First-principles data

A hydroxyl's O at interstitial H (charge -1; with two electrons trapped on metals) in non-crystalline InGaZnO4 was studied in LAK on r2SCAN geometries (remark: such values missed their lab check; a learned potential made the glass; some sites may ionize in a larger cell; some sites aren't minima in HSE06; most sites include a lasting rearrangement of the glass; most sites are probably less stable than at charge +1), where its 63-site mean of the magnitude of C_Q = eQV_zz/h for O-17 equals 5.84 MHz, its lowest absolute value of C_Q(¹⁷O) across 63 sites equals 4.08 MHz, its greatest magnitude of C_Q = e²qQ/h for ¹⁷O among 63 sites equals 7.77 MHz, its 1σ variation over 63 sites in the unsigned ¹⁷O NMR quadrupolar coupling C_Q equals 0.82 MHz, its size of the quadrupole coupling C_Q of ¹⁷O (mean over the 4 sites where it's bonded to 2 Ga) equals 6.03 MHz and its ¹⁷O NMR quadrupolar coupling magnitude abs(C_Q), averaged over the 3 sites with 2 O–Ga and 1 O–Zn bonds each equals 5.53 MHz.